Simulation summary

| Formula | Symmetry | Case | Method | Remark | Ionization energy [eV] |
|---|---|---|---|---|---|
| monoclinic cadmium tetraphosphide (CdP<sub>4</sub>) | No. 14 | (010) surface plane, 10.2 Å thin film | r²SCAN | doubtful: the cells may differ in a second way, such as a distortion that only some of them made, so their differences needn't come from the stated change | 4.8 |
| M-YTaO4 | C2/c | (010) surface, 5.5 Å film | revTPSS | - | 7.1 |
| monoclinic ordered PbSe<sub>0.4</sub>Te<sub>0.6</sub> | No. 12 | (010) surface plane, 6.3 Å thin film | revPBE | - | 4.3 |
| vacancy-ordered double perovskite cesium tin(IV) bromide | No. 225 | (111) surface plane, 18.7 Å thin film | GGA-PBE | - | 6.2 |